Computed values

At the rVV10 level, rhombohedral Bi2Se3 (R-3m) shows a lowest optical phonon at the zone centre (negative if imaginary) of 39.59 cm⁻¹.
At the DFT-PBEsol level, Hf2PtNiGe2 (#115) shows a lowest optical phonon at the zone centre (negative if imaginary) of 107.8 cm⁻¹, a mean lattice thermal conductivity at 300 K of 12.12 W/(m K), a lattice thermal conductivity across the c axis at 300 K of 12.77 W/(m K), a lattice thermal conductivity along the c axis at 300 K of 10.84 W/(m K) and a mean lattice thermal conductivity at 300 K with a single isotope of each element of 12.39 W/(m K).